[rev-vdW-DF2] elementary step cyclo[CCH2CH2CHCCH2CHCH]* → cyclo[CCH2CHCHCCH2CHCH]* + H* on the Rh(100) surface (remark: not checked against measurements): ΔE_r (each adsorbed species calculated separately) = -0.20 eV
[r2SCAN+rVV10] AlN (0001) surface, 2×2, Al adatoms, otherwise adsorbate-free, reaction N2H4(g) → NH2* + NH2* (dissociative adsorption; NH2 goes to the Al adatom and NH2 to the Al rest atom) at an adatom and the nearest rest atom (bare Al and bare Al), 1.00 nm² simulation cell (remark: not checked against measurements): reaction energy relative to the separated reactants = -5.04 eV
[rev-vdW-DF2] CH3CH2CH3(ads) → CH3CHCH3(ads) + H(ads) on the W(110) surface (remark: not checked against measurements): ΔE_r (each adsorbed species calculated separately) = -0.45 eV
[optB88-vdW//rev-vdW-DF2] the reaction HCOOH* → COOH* + H* on Ru(0001) precovered with 2.0 CH2CHCHCH2 per nm², 1.02 nm² cell (remark: not checked against measurements): ΔE_r (each adsorbed species calculated separately) = -0.78 eV
[RPBE//rev-vdW-DF2] reaction AlH(N(CH3)3)* → Al(N(CH3)3)* + H* on Al-terminated D023-ZrAl3(110) (remark: this method puts whole depositions too far uphill): ΔE_r (each adsorbed species calculated separately) = -0.07 eV
[r2SCAN+rVV10//rev-vdW-DF2] surface reaction C2H2* + O* ⟶ CHC* + OH* on the Ir(100) slab (remark: not checked against measurements): ΔE_r (each adsorbed species calculated separately) = 0.09 eV
[r2SCAN+rVV10//rev-vdW-DF2] NH3(a) + I(a) → NH2(a) + HI(a) on Mo5Si3(110) (Si-terminated) (remark: not checked against measurements): ΔE_r (each adsorbed species calculated separately) = 1.19 eV
[HSE06-D3(BJ)//r2SCAN+rVV10 with a ωB97M-V cluster correction] α-cristobalite SiO2(101) surface with 4.9 single silanol groups/nm², reaction O-Y(MeCp)2* + H2O → O-Y(MeCp)(OH)* + MeCpH (co-reactant's ligand exchange; following O-H* + Y(MeCp)3 → O-Y(MeCp)2* + MeCpH; the grafted Y is bonded to one O and one OH of the surface), computational cell spanning 1.63 nm^2 (remark: not checked against measurements): reaction energy after byproduct desorption, relative to the separated reactants = 0.81 eV, energy of reaction with all products still adsorbed, relative to the isolated reactants = -0.37 eV, E_des of the gas-phase product = 1.18 eV
[r2SCAN+rVV10//rev-vdW-DF2] surface reaction MoO2Br2* + SiI3* → MoO2Br* + SiBrI3* on an Si-terminated (10-11) slab of hexagonal MoSi2 (remark: this method puts whole depositions too far uphill; the surface itself rearranges; an adsorbate has partly split): ΔE_r (each adsorbed species calculated separately) = 1.18 eV
[RPBE//r2SCAN+rVV10] bare InAs(110), etch step *InCl2 + Cl2(g) → *InCl2-Cl + Cl (on 1 As) (Cl2 splitting its Cl-Cl bond; once the site has reacted with 2 Cl2), 1.57 nm² cell (remark: not checked against measurements; other bonds change too; the product isn't quite the equation's): reaction energy from the separated reactants to the product = -1.13 eV
[optB88-vdW//rev-vdW-DF2] reaction Ni(acac)* → Ni* + acac* on Al-terminated Ni2Al3(10-11), acac: acetylacetonate (remark: this method puts whole depositions too far uphill): ΔE_r (each adsorbed species calculated separately) = -0.10 eV
[rev-vdW-DF2] reaction Ru(acac)2(CO)2* → Ru(CH3C(O)CC(CH3)O)(acac)(CO)2* + H* on Ru/Si-terminated CsCl-type RuSi(110), acac: acetylacetonate (remark: this method puts whole depositions too far uphill): ΔE_r (each adsorbed species calculated separately) = -0.63 eV
[r2SCAN+rVV10//rev-vdW-DF2] loss of one H atom from adsorbed CHN(CH)CH2CHN to the Co/Si-terminated CoSi2(110) surface, leaving CHN(CH)CHCHN* and H* (remark: not checked against measurements): ΔE_r (each adsorbed species calculated separately) = -0.12 eV
[rev-vdW-DF2] loss of one H atom from adsorbed CH3C(CH)C(CH)CH3 to the Al/Ru-terminated RuAl(110) surface, leaving CH3C(C)C(CH)CH3* and H* (remark: not checked against measurements): ΔE_r (each adsorbed species calculated separately) = -0.41 eV
[RPBE//rev-vdW-DF2] the reaction CH3OH* → CH2OH* + H* on Si/Ti-terminated Ti5Si3(0001) (remark: not checked against measurements; the program warned about an electronic state): ΔE_r (each adsorbed species calculated separately) = -1.30 eV
[r2SCAN on r2SCAN+rVV10 geometries] amorphous ZnSnO3, reaction Zn-O + HF → Zn-F + H-O of one molecule with one Zn-O bond, at one 1.99 Å bond picked as typical, with the attacked Zn bonded to 4 O, and the leaving O to 4 Zn at angles of 90°, 109° and 113° to the bond (remark: the same calculation in r2SCAN+rVV10 missed its lab check on reaction energies; a learned potential made the glass; other bonds change too; the search is unsure in glasses with a metal; the molecule falls apart with no barrier): product-state energy with the free molecule plus empty glass as the zero of energy (negative = more stable) = 0.14 eV